Ag2NaPSe4 (I-42m, tetragonal) was studied in r²SCAN+rVV10, where its energy above hull equals 32 meV/atom, its cohesive energy equals 3.10 eV/atom and its density equals 4.89 g/cm³.